Simulation summary

| crystal | symmetry | case | theory | remark | result |
|---|---|---|---|---|---|
| first transition state in the aqueous cleavage of the Hf-O bond of Hf(OH)3-OY(OH)2(H2O) (a cluster model of doped or mixed HfO2) by H2O2 (keeping its O-O bond) | - | 3 further explicit waters, etchant at 1 mol/L, a path on which the metal first binds the new group; at this point: Hf-O forms and H transfer | ωB97M-V/SMD//B3LYP-D4 | - | Hf-O WBO (bond to leaving group) 0.55; intrinsic atomic orbital partial charge on the central hafnium atom 1.78 e; IAO charge on the leaving O -0.82 e; forming-bond Hf–O Wiberg index 0.04 |
| the second transition state in the aqueous cleavage of the Si-C bond of SiF3-CH3 (a cluster model of a low-k organosilicate) by F⁻ | - | 6 further explicit waters, etchant at 1 mol/L, associative path; at this point: Si-O forms | ωB97M-V/SMD//B3LYP-D4 | the vibrations don't confirm a saddle | Si-C WBO (bond to leaving group) 0.77; intrinsic atomic orbital partial charge on the central silicon atom 1.93 e; IAO charge on the leaving C -0.95 e; forming-bond Si–O Wiberg index 0.08 |
| ordered In0.25Al0.75P | P-43m | Fe in an interstitial position, alloy with ordered site occupancies | r2SCAN | a lower state may be missing | unpaired-electron count n_unp at a net charge of +3 5; unpaired-electron count n_unp at a net charge of +2 4; unpaired-electron count n_unp at a net charge of +1 3; unpaired-electron count n_unp at a net charge of 0 2; m_loc(Fe), q = +3, PAW-sphere projection 3.33 Bohr magnetons; m_loc(Fe), q = +2, PAW-sphere projection 3.06 Bohr magnetons |
| (0001)-oriented β-Si3N4 with 6.0 NH2 and 6.0 NH surface species per nm² | - | band of the N-H stretch of weakly hydrogen-bonded NH bonded to Hf and Si (one mode per cell) at the reacting site before the step N-Hf(NH2)(NMe2)2* + NH3 → N-Hf(NH2)2(NMe2)* + HNMe2 (earlier: Hf(NMe2)4 binds at N-H and loses NMe2 as HNMe2, then NH3 replaces the grafted group's NMe2 with NH2, releasing HNMe2), simulation cell of 1.5 nm² | r2SCAN+rVV10 | such values missed their lab check in r2SCAN+rVV10 | harmonic frequency ω 3529 cm-1; harmonic frequency with H replaced by D 2579 cm-1 |
| w-Zn0.67Mg0.33O:Ca with Ca at 16.7% of cation sites | - | zero stress, one Zn24Mg16Ca8O48 SQS supercell, coherent switching path through the planar layered-hexagonal structure | LDA | not checked against measurements | ΔE between final and initial polarization states, E_final − E_initial, with dopants kept on their original sites -4.1 meV per formula unit; ½ΔP on switching, c-axis component 72.6 μC/cm2 |
| non-crystalline In-Zn oxide of metal composition In:Zn = 2:1 | - | O atom (bonded to 2 In and 2 Zn at 1.95 to 2.21 Å), undefected host, quenched structure no. 5 | r2SCAN | such values missed their lab check; a learned potential made the glass | nuclear quadrupole coupling constant C_Q of ¹⁷O 1.64 MHz; EFG asymmetry parameter η 0.69 |
| atom of chlorine bound to the aluminum-terminated (110) face of Al3Ta already covered with 2.9 iodine atoms per square nanometer | - | A = 1.4 nm² | rev-vdW-DF2 | - | shortest Cl–Al bond length between adsorbate and surface 2.39 Å |
| initially bare rutile SnO2(110), after replacing 7.0 O per nm² by S | - | cell area 1.29 nm² | HSE06//r2SCAN+rVV10 | sensitive to the slab's thickness | HOMO level of the slab's upper half relative to vacuum -6.67 eV; lowest unoccupied eigenvalue of the upper half of the slab, aligned to the vacuum level -4.82 eV |
| the reaction SiH3Cl* → SiH2Cl* + H* on Si-terminated CoSi2(111) precovered with 1.3 iPr-amd per nm² | - | 1.49 nm² cell, iPr-amd: N,N'-diisopropylacetamidinate | RPBE//rev-vdW-DF2 | DFT didn't follow the whole path; the reactant is unbound in this method, so this means little | intrinsic activation energy of the surface step, from the adsorbed reactant 1.02 eV |
| single Sr atom on free-standing ML 1T-HfS2 with a top-bottom S vacancy pair at the shortest possible separation | - | - | HSE06+rVV10 on r2SCAN+rVV10 geometries | not checked against measurements; assumes that the spin changes freely | activation energy for penetration of the sheet from the site where it lands 2.18 eV |
| O vacancy near the interface of SiO2 on Si0.5Ge0.5(001) at the in-plane lattice constant of Si | - | 2.0 Å into the amorphous SiO2 from interface 1, total charge 0, reaction: Si-Si + HF → Si-F + H-Si | r2SCAN + harmonic transition-state theory | one path at one site in one model; an end point may not be fully relaxed; more than one step, with one saddle converged; only H's modes are counted; no tunnelling; not checked against measurements | hydrogen-to-deuterium isotope effect on the forward reaction rate at 125 °C 4.2; hydrogen-to-deuterium isotope effect on the forward reaction rate at 400 °C 2.5 |
| diamond cubic Si | - | defect pair of a Pt substitutional and a Sb substitutional, total magnetization (μB): 0 for q = +1, 1 for q = 0 | DD-r2SCAN | such barriers missed their lab check, and real ones can be far lower | Marcus barrier for electron capture in charge state +1 0.44 eV; Marcus barrier for hole capture in charge state 0 0.31 eV |
| an O vacancy holding one H in amorphous Al-Sn-Zn oxide (Al:Sn:Zn = 1:2:4) | - | mean over sites, Fermi level at the conduction band minimum, against ½O2 and ½H2 | HSE06 (relaxed in HSE06) | a learned potential made the glass; not checked against measurements | defect formation energy, q = +1 2.99 eV |
| zincblende GaAs | F-43m | defect pair of a Te substitutional on As and a vacancy on the Ga sublattice, charge -1, spin 1/2, about Cs symmetry, nucleus: As with 4 Ga at 2.45 to 2.47 Å, 4.05 Å from the atom with the most spin | HSE06 | sensitive to the k-mesh; the isotropic part lacks core polarization; in a test radical the isotropic part was over 25% off the all-electron value | ⁷⁵As hyperfine principal component A1 (ordered by increasing magnitude) 2.69 MHz; arsenic-75 hyperfine tensor eigenvalue with the middle absolute value 3.26 MHz; ⁷⁵As A-tensor principal value A3 (ordered by increasing magnitude) 48.9 MHz |
| BPSG (Si28B6P4O75 model, Si:B:P = 14:3:2) | - | reaction B-O + CH3OH → B-OCH3 + H-O of one molecule with one B-O bond, one site chosen for a low-lying TS, bond length 1.38 Å, attacked B neighbors: 3 O, leaving O neighbors: 1 B + 1 Si, B–O–Si angle: 127° | r2SCAN on r2SCAN+rVV10 geometries | not checked against measurements; the glass is a bond-switching model | relative energy ΔE of the reactant complex (free gas + empty glass = 0) -0.32 eV |
| diamond-cubic Ge | Fd-3m | Mg on Ge's site, at the measured lattice, charge -1, spin 1/2, about Cs symmetry, nucleus: Ge with 3 Ge at 2.42 Å and 1 Mg at 2.57 Å, with the most spin | HSE06 | not fully relaxed; probably depends on the cell's size; sensitive to the k-mesh; the isotropic part lacks core polarization | germanium-73 hyperfine tensor eigenvalue closest to zero -5.63 MHz; intermediate-magnitude principal value of the ⁷³Ge hyperfine tensor -5.86 MHz; largest-magnitude principal value of the ⁷³Ge hyperfine tensor -44.7 MHz |
| VN | P-6m2 | Be substitutional on vanadium | PBEsol on r2SCAN geometries | not checked against measurements; a structure wasn't relaxed in its final electronic state | solution energy of Be relative to bulk Be and bulk V 3.60 eV |
| AlV2C | P6_3/mmc | MAX phase, shear system (0001)[2-1-10], all other stress components held at zero | r2SCAN | not checked against measurements | γ_eng at τ_peak 14 % |
| TiSi2(001) (Strukturbericht C54, clean surface) | - | surface Si atom (bonded to H, Si and 4 Ti, and to Al of the adsorbate; 0.1 Å above the adsorbate-free surface's top heavy atom) beside reacted AlHMe2 (split into C2H6Al (on Si and Ti) and H (on Si and Ti)), coverage = 0.64/nm2 | RPBE ΔSCF on r2SCAN+rVV10 geometries | its lab check passed, but had no case like this; the thin slab distorts; the surface is metastable, as it has a lower form; other products may be lower | Si 2p3/2 BE (vs. EF, one-point calibration to experiment) 99.33 eV; ΔBE(Si 2p3/2) vs. the substrate peak 0.25 eV |
| a-InGaZnO4 (low density, 5.53 g/cc) | - | H atom (neighbours Ga at 1.66 Å (which has 3 O), In at 2.17 Å (3 O), In at 2.34 Å (5 O); nearest O at 2.54 and 2.73 Å) at an O vacancy holding one H (charge 0; as H on metal; the missing O was bonded to 2 In, 1 Ga and 1 Zn; nearest metals Ga at 1.8 Å, In at 2.0 Å, In at 2.5 Å, Zn at 2.6 Å and In at 3.2 Å) | HSE06 on r2SCAN geometries | a learned potential made the glass; this form is never the stable one in HSE06 | integrated s spin density within the atom's PAW sphere 0.024 electrons |
| orthorhombic Ta2Bi2SrO9 | Cmc2_1 | Sn substitutional on Ta, atoms exchanged with reservoirs of the pure elements | r2SCAN with HSE06 band edges | not checked against measurements | formation energy for EF in the middle of the band gap 5.67 eV; lowest-formation-energy charge state at midgap -1 e |
| gaseous Zr(NH2)(NMe2) | - | name: amido(dimethylamido)zirconium | binary-encounter-Bethe (BEB) theory on G0W0 levels//ωB97X-D3(BJ) | not checked against measurements; a ground state's spin is unsure; spin-contaminated | maximum total electron ionization cross section σ_max 18.5 Å²; position of the maximum in the electron ionisation cross-section 65 eV |
| gas-phase insertion reaction of SiCl2 with RhH(CO)4 giving Rh(SiHCl2)(CO)4 | - | - | PW6B95-D3(BJ)//ωB97X-D3(BJ) | the same calculation in ωB97M-V missed its lab check on transition metals' reaction enthalpies | enthalpy change from reactants to products at 298 K -189.7 kJ/mol |
| gas-phase dissociation WOCl4(py)⁺ → WOCl4⁺ + pyridine | - | py: pyridine | ωB97M-V//ωB97X-D3(BJ) | not checked against measurements | reaction energy for dissociation at 0 K 2.04 eV |
| the reaction RuCp2* → Ru(Cp)* + (Cp)* on Al-terminated RuAl(100) precovered with 2.5 (Cp) per nm² | - | 1.61 nm² cell | harmonic transition-state theory on optB88-vdW//rev-vdW-DF2 | the same calculation in rev-vdW-DF2 missed its lab check on clean surfaces' barriers; only an estimate, as no saddle converged; may be too fast, as any rise to the separated fragments isn't counted | log10 k_fwd (s⁻¹) at 200 °C -15.6; log10 k_fwd (s⁻¹) at 300 °C -10.8; log10 k_fwd (s⁻¹) at 400 °C -7.4; base-10 logarithm of the reaction probability per incident gas molecule at 300 °C, if not blocked by the layer -20.3 |
| the reaction Me-amd* → CH3CNCH3* + CH3N* on Al-terminated NiAl(100) | - | Me-amd: N,N'-dimethylacetamidinate | r2SCAN+rVV10//rev-vdW-DF2 | the same calculation in rev-vdW-DF2 missed its lab check | intrinsic activation energy of the surface step, from the adsorbed reactant 0.25 eV |
| an extra Ni atom in amorphous ZrO2 | - | charge +1, Fermi level at mid-gap, mean over cells' lowest sites | r2SCAN+rVV10 on r2SCAN geometries | not checked against measurements; a learned potential made the glass | solution energy relative to bulk Ni 0.27 eV; solution energy relative to an isolated Ni atom -4.58 eV |
| Al0.75Sc0.25N in the sodium chloride structure with Si occupying 4.17% of the cation positions and C occupying 4.17% of the anion positions | - | no applied stress, one SQS realization with cell contents Al34Sc12Si2C2N46 | r2SCAN+rVV10 | - | mean Al charge state from Bader partitioning, positive for electron loss 2.53 e; mean Sc charge state from Bader partitioning, positive for electron loss 1.88 e; mean Si charge state from Bader partitioning, positive for electron loss 3.00 e; mean N charge state from Bader partitioning, positive for electron loss -2.37 e; mean C charge state from Bader partitioning, positive for electron loss -2.73 e |
| Cd-doped layered hexagonal ZnS (16.7% of cation sites, layers held flat) | - | no applied stress, one SQS realization with cell contents Zn40Cd8S48 | HSE06 on r2SCAN+rVV10 geometries | this method missed its lab check | theoretical electronic band gap (counting any defect levels) 2.56 eV |
| solid Fe(C14H14O) (C14H14O has SMILES CC(CC([O-])=C1C=CC=C1)c1cc[cH-]c1) | - | molecular solid, SG P212121, 4 f.u./primitive cell | PBE0-D4//rev-vdW-DF2 | the same calculation in rev-vdW-DF2 missed its lab check on differences between like compounds; melting and decomposition are ignored; this method overstates metal-organics' vapor pressures, on average over tenfold | common logarithm of the equilibrium vapor pressure in Pa at 25 °C -0.6; common logarithm of the equilibrium vapor pressure in Pa at 75 °C 1.8; common logarithm of the equilibrium vapor pressure in Pa at 125 °C 3.6; common logarithm of the equilibrium vapor pressure in Pa at 175 °C 5.0; temperature for a sublimation pressure of 1 Torr 356 K |
| amorphous SiO2 with 4.1 nm⁻² Si-CH3 | - | one impact of a neutral 5 eV H atom, θ = 0°, aim point 0.1 Å from the topmost Si atom, impact parameters 1.28 Å to H at 1.7 Å above the top and 1.40 Å to C at 0.8 Å above the top, T = 0 K | r2SCAN molecular dynamics | one trajectory, not a mean; a learned potential made the glass | maximum recoil energy of any Si target atom 0.16 eV; maximum recoil energy of any C target atom 0.09 eV; maximum recoil energy of any H target atom 0.06 eV |
| R3m-phase InGaZnO4 doped on the Ga site at Te/(Te + Ga) = 11.1 at.% (1.4×10²¹ Te atoms/cm³) | - | periodically doped crystal, Ga and Zn segregated by layer, neutral dopants in a Cs configuration, cell held at the pristine r2SCAN size and shape, no spin-orbit interaction | HSE06 on r2SCAN geometries | not checked against measurements | theoretical intrinsic band gap of the host material 2.995 eV |